## tetragonal CuLi (space group P4/mmm)
WC results
remark: doubtful: it includes the strain energy of another functional's geometry
mixing energy relative to Li and Cu in the Fm-3m structure: 20.74 meV per atom